With r2SCAN+rVV10, we obtain for monoclinic GeSe2 in No. 12 (ISPIN = 1) a density of 4.79 g/cm³ and a cohesive energy of 3.43 eV/atom. When GeSe2 (amorphous) is measured, the density is 4.22 g/cm³. When GeSe2 (phase not stated) is measured, the cohesive energy is 3.14 eV per atom (heats of formation). Calculations on monoclinic KFe2Ge4O12H in No. 12 with r2SCAN+U yield a density of 4.85 g/cm³ and an energy above competing phases of 27 meV/atom. Calculations on h-MgO in No. 194 with DFT-r2SCAN yield a density of 3.04 g/cm³ and a cohesive energy of 5.19 eV/atom. As measured, MgO (Fm-3m) has a density of 3.579 g/cm³ (single crystal, 298 K) and a cohesive energy of 1000 kJ/mol (enthalpy of atomization). Calculations on YBeVO4 in P21/m with DFT-r2SCAN yield a density of 4.84 g/cm³, an energy above competing phases of 139 meV/atom and a cohesive energy of 6.49 eV/atom. With DFT-r2SCAN, we obtain for orthorhombic IrHf3C2 in No. 63 a density of 14.50 g/cm³, a cohesive energy of 7.82 eV/atom and a states at Fermi level of 0.322 per eV per atom. With r2SCAN+rVV10, we obtain for Sc2Si5Sb3 in R3m (no spin) a density of 4.27 g/cm³, a cohesive energy of 4.45 eV/atom and a states at Fermi level of 0.162 per eV per atom. Calculations on tetragonal Al4La in No. 139 with DFT-r2SCAN yield a density of 3.86 g/cm³, an energy above competing phases of 5 meV/atom, a cohesive energy of 4.04 eV/atom and a states at Fermi level of 0.50 per eV per atom. When it is measured, the density is 4.08 g/cm³ (tetragonal, X-ray density). Calculations on rhombohedral Ni3Se2 in R32 with DFT-r2SCAN yield a density of 7.46 g/cm³, an energy above competing phases of -10 meV/atom, a cohesive energy of 4.09 eV/atom and a states at Fermi level of 0.43 per eV per atom. Experimentally, it has a density of 7.287 g/cm³ (rhombohedral, X-ray density). With DFT-r2SCAN, we obtain for orthorhombic Sc4B3Bi in No. 65 a density of 4.92 g/cm³, an energy above competing phases of 380 meV/atom, a cohesive energy of 5.00 eV/atom and a states at Fermi level of 0.51 per eV per atom. With r2SCAN+rVV10, we obtain for La2Co2S5 in Pbam a density of 4.90 g/cm³ and a cohesive energy of 5.16 eV/atom. Calculations on monoclinic Al2Ge2O7 in No. 15 with DFT-r2SCAN yield a density of 4.10 g/cm³, an energy above competing phases of 28 meV/atom and a cohesive energy of 5.64 eV/atom. Calculations on ZnMn2SiS5 in P21 with r2SCAN+rVV10 yield a density of 3.19 g/cm³, an energy above competing phases of 32 meV/atom and a cohesive energy of 4.14 eV/atom. Calculations on monoclinic AgCl2 in No. 12 with r2SCAN+rVV10 yield a density of 4.14 g/cm³ and a cohesive energy of 2.50 eV/atom. With DFT-r2SCAN, we obtain for rock-salt LaAs a density of 5.96 g/cm³, an energy above competing phases of -270 meV/atom and a cohesive energy of 5.24 eV/atom. In the lab, LaAs (Fm-3m) shows a cohesive energy of 1039 kJ/mol (heats of formation). Calculations on monoclinic HgAuCaNaAs2 in No. 11 with DFT-r2SCAN yield a density of 7.20 g/cm³, an energy above competing phases of 30 meV/atom, a cohesive energy of 2.77 eV/atom and a states at Fermi level of 0.02 per eV per atom. With r2SCAN+U, we obtain for rhombohedral RuCo2BaO5 in No. 166 a density of 6.19 g/cm³, an energy above competing phases of 63 meV/atom and a states at Fermi level of 0.26 per eV per atom. Calculations on triclinic BeMg2Si3N6 in No. 1 with DFT-r2SCAN yield a density of 3.20 g/cm³, an energy above competing phases of 34 meV/atom and a cohesive energy of 5.51 eV/atom. With DFT-PBEsol, we obtain for B27 TiSi a density of 4.35 g/cm³, an energy above competing phases of -36 meV/atom and a states at Fermi level of 0.26 per eV per atom. In experiments on TiSi (Pnma), the density is 4.34 g/cm³ (FeB type). With r2SCAN+U, we obtain for triclinic VAu5O4 in No. 2 a density of 11.48 g/cm³, an energy above competing phases of 43 meV/atom and a states at Fermi level of 0.12 per eV per atom. With r2SCAN+rVV10, we obtain for hexagonal Sc3Si4Bi3 in No. 189 a density of 6.44 g/cm³, an energy above competing phases of 89 meV/atom, a cohesive energy of 4.40 eV/atom and a states at Fermi level of 0.28 per eV per atom. Calculations on tetragonal Ti3B in No. 139 with DFT-r2SCAN yield a density of 4.55 g/cm³, an energy above competing phases of 216 meV/atom, a cohesive energy of 5.29 eV/atom and a states at Fermi level of 0.68 per eV per atom. With DFT-r2SCAN, we obtain for triclinic RuCaBa2Sb3 in No. 2 a density of 5.53 g/cm³, an energy above competing phases of 107 meV/atom, a cohesive energy of 3.79 eV/atom and a states at Fermi level of 0.21 per eV per atom. With DFT-r2SCAN, we obtain for orthorhombic Sc2CaSrO5 in No. 19 a density of 3.85 g/cm³, an energy above competing phases of 77 meV/atom and a cohesive energy of 6.38 eV/atom. With r2SCAN+U, we obtain for triclinic TiNi2BaO6 in No. 1 a density of 5.71 g/cm³ and an energy above competing phases of 50 meV/atom.